the study of doping limits (r2SCAN, against HSE06's band edges) predicts that Cu3PSe4 (Pmn21) has a n-type doping limit below the conduction-band bottom of 0.59 eV, a p-type doping limit above the valence-band top of -1.05 eV and a higher doping limit of 0.59 eV.

the study of doping limits (r2SCAN, against HSE06's band edges) gives LiMgAlP2 (Pna21) a n-type doping limit below the conduction-band bottom of 1.20 eV.

the study of doping limits (r2SCAN+rVV10, against HSE06's band edges) gives monoclinic Li2TbYTe4 (#10) a n-type doping limit below the conduction-band bottom of -0.69 eV.

the study of doping limits (r2SCAN+rVV10, against HSE06's band edges) gives orthorhombic tripotassium tetrathiovanadate (K3VS4) (#62) a n-type doping limit below the conduction-band bottom of -0.59 eV.

the study of doping limits (r2SCAN, against HSE06's band edges) predicts that tetragonal SrSnO3 (I4/mcm) has a n-type doping limit below the conduction-band bottom of -0.91 eV, a p-type doping limit above the valence-band top of 1.03 eV and a lower doping limit of -0.91 eV.

the study of doping limits (r2SCAN, against HSE06's band edges) predicts that orthorhombic SmScSeS2 (#33) has a n-type doping limit below the conduction-band bottom of 0.27 eV.

the study of doping limits (r2SCAN+rVV10, against HSE06's band edges) predicts that MgCd3Te4 (P-43m) has a n-type doping limit below the conduction-band bottom of -0.07 eV and a p-type doping limit above the valence-band top of 0.02 eV.

the study of doping limits (r2SCAN+rVV10, against HSE06's band edges) gives rhombohedral Sr14Sn3As12 (#146) a n-type doping limit below the conduction-band bottom of 0.51 eV and a p-type doping limit above the valence-band top of -0.40 eV.